First-principles data

MACE-MPA-0 (machine-learned potential) run on monoclinic Ni3 Pd2 in C2/m, (100) face, 3.7 Å thick film finished: surface energy = 1.76 J/m²
AM05 run on YSc2N3 in P-3m1, (10-10) surface, 11.2 Å film (remark: doubtful: it includes the strain energy of another functional's geometry) finished: surface energy = 3.24 J/m²
r2SCAN+rVV10 run on galena (PbS) in Fm-3m, (001) face, 9.0 Å thick film finished: surface energy = 0.43 J/m²
PET-MAD-S 1.6 (machine-learned potential) run on LaAlTe3 in I-4m2, (100) surface, 8.8 Å film finished: surface energy = 0.36 J/m²
DFT (PBE) run on tetragonal Mg1 O2 Zn1 in P4/mmm, (110) face, 6.4 Å thick film (remark: doubtful: it includes the strain energy of another functional's geometry) finished: surface energy = 0.64 J/m²
DFT (PBE) run on rock-salt HfN in Fm-3m, (001) surface, 9.1 Å film finished: surface energy = 1.54 J/m²
revPBE run on orthorhombic Si4 Ti1 V1 in Amm2, (010) face, 5.2 Å thick film finished: surface energy = 1.84 J/m²
DFT-LDA run on rhombohedral Pb2 S1 Se1 in R-3m, (11-20) face, 6.5 Å thick film (remark: doubtful: it includes the strain energy of another functional's geometry) finished: surface energy = 0.77 J/m²
DFT (PBE) run on L12 Ni3Pt in Pm-3m, (111) surface, 4.2 Å film finished: surface energy = 1.74 J/m²
DFT (PBE) run on orthorhombic O4 Ti1 W1 in Cmmm, (010) face, 10.4 Å thick film finished: surface energy = 0.76 J/m²
DFT (PBEsol) run on trigonal Al3 Cu1 in P-3m1, (10-10) face, 9.7 Å thick film finished: surface energy = 0.76 J/m²
SevenNet-l3i5 (machine-learned potential) run on monoclinic Mg5 O6 Zn1 in C2/m, (100) face, 12.8 Å thick film finished: surface energy = 0.86 J/m²
EAM (force field) run on trigonal Ag1 Cu2 Ni1 in P-3m1, (10-10) face, 4.6 Å thick film finished: surface energy = 1.29 J/m²
DFT (PBEsol) run on alpha-Li3N, (10-10) face, 18.8 Å thick film finished: surface energy = 0.56 J/m²
DFT-LDA run on orthorhombic Ge1 Pt2 Si1 in Pmc2_1, (010) face, 11.9 Å thick film finished: surface energy = 2.07 J/m²
SevenNet-l3i5 (machine-learned potential) run on tetragonal O4 S1 Zn1 in I-4, (100) face, 5.0 Å thick film finished: surface energy = 0.33 J/m²
CHGNet 0.3.0 (machine-learned potential) run on rocksalt PbTe, (001) face, 16.1 Å thick film finished: surface energy = 0.08 J/m²
DFT (PBEsol) run on rhombohedral Br1 Cl1 Na2 in R-3m, (11-20) face, 10.4 Å thick film (remark: doubtful: it includes the strain energy of another functional's geometry) finished: surface energy = 0.31 J/m²
r2SCAN meta-GGA run on cubic Co in Fm-3m, (110) face, 8.7 Å thick film (remark: doubtful: it includes the strain energy of another functional's geometry) finished: surface energy = 2.76 J/m² [observed: Co (Fm-3m): mean surface energy = 2.282 J/m² (high temperature, near melting point)]
DFT (PBEsol) run on rhombohedral As3 Ga5 P2 in R3m, (11-20) face, 5.9 Å thick film finished: surface energy = 0.79 J/m²
r2SCAN+SOC run on hexagonal C3 Mo2 W1 in P-6m2, (11-20) face, 4.3 Å thick film (remark: doubtful: it includes the strain energy of another functional's geometry) finished: surface energy = 3.82 J/m²
MACE-MPA-0 (machine-learned potential) run on monoclinic Mo5 W1 in P2/m, (100) face, 5.4 Å thick film finished: surface energy = 3.21 J/m²
PBE+D3(BJ) run on Ag in Fm-3m, (111) surface, 9.6 Å film finished: surface energy = 1.32 J/m² [observed: Ag (Fm-3m): mean surface energy = 1.14 J/m² (crystal-vapor)]
DFT (PBE) run on monoclinic AlNbO4, (100) face, 11.7 Å thick film finished: surface energy = 1.34 J/m²